Simulation summary

Task: estimate the r2SCAN result for Ag2CdSiTe4 (I-42m, No. 121) (temperature: 300).
Answer: lattice thermal conductivity in its best direction at 300 K by the Boltzmann equation in r2SCAN 1.00 W/(m K), mean lattice thermal conductivity with one isotope of each element at 300 K by the Boltzmann equation in r2SCAN 0.97 W/(m K), share of the heat-carrying phonons' scattering that is by four-phonon collisions at 300 K by the Boltzmann equation in r2SCAN 28.1 %, free path beyond which half of the heat is carried at 300 K by the Boltzmann equation in r2SCAN 40.3 nm, lattice thermal conductivity along a at 300 K by the Boltzmann equation in r2SCAN 1.00 W/(m K) and lattice thermal conductivity along b at 300 K by the Boltzmann equation in r2SCAN 1.00 W/(m K)

Task: estimate the r²SCAN+rVV10 result for CuZn2InSe4 (I-42m).
Answer: lattice thermal conductivity in its best direction at 300 K by the Boltzmann equation in r2SCAN 8.66 W/(m K)

Task: estimate the r2SCAN result for Li2HgSiO4 (I-42m, No. 121).
Answer: lattice thermal conductivity in its best direction at 300 K by the Boltzmann equation in r2SCAN 4.77 W/(m K)

Q: What does r2SCAN give for Cu2AlBS4 (I-4)?
A: The lattice thermal conductivity in its best direction at 300 K by the Boltzmann equation in r2SCAN is 8.03 W/(m K) and the rise in the lattice thermal conductivity in r2SCAN at 300 K with one isotope of each element is 0.74 %.

Task: estimate the r2SCAN result for Cu2B2Se3S (C2, No. 5).
Answer: lattice thermal conductivity in its best direction at 300 K by the Boltzmann equation in r2SCAN 7.54 W/(m K)

Task: estimate the r²SCAN+rVV10 result for K4BeP2 (R-3m, No. 166).
Answer: lattice thermal conductivity in its best direction at 300 K by the Boltzmann equation in r2SCAN 1.74 W/(m K)

Q: What does r2SCAN give for SrGa2As2 (P2/m, No. 10)?
A: The lattice thermal conductivity in its best direction at 300 K by the Boltzmann equation in r2SCAN is 5.77 W/(m K).

Q: What does r²SCAN+rVV10 give for HgBeTe2 (I-42d, No. 122)?
A: The lattice thermal conductivity in its best direction at 300 K by the Boltzmann equation in r2SCAN is 1.75 W/(m K) and the rise in the lattice thermal conductivity in r2SCAN with dispersion forces at 300 K with one isotope of each element is 0.5 %.

Task: estimate the r²SCAN+rVV10 result for ScInSe3 (Cmc21).
Answer: lattice thermal conductivity in its best direction at 300 K by the Boltzmann equation in r2SCAN 6.19 W/(m K)

Task: estimate the r²SCAN+rVV10 result for arsenopyrite-type RuSbTe (P2_1/c, No. 14).
Answer: lattice thermal conductivity in its best direction at 300 K by the Boltzmann equation in r2SCAN 20.50 W/(m K)

Task: estimate the r2SCAN result for CaSeO3 (Pnma, No. 62).
Answer: lattice thermal conductivity in its best direction at 300 K by the Boltzmann equation in r2SCAN 5.24 W/(m K)

Task: estimate the r²SCAN+rVV10 result for Ag2HgSiTe4 (I-4, No. 82).
Answer: lattice thermal conductivity in its best direction at 300 K by the Boltzmann equation in r2SCAN 0.38 W/(m K)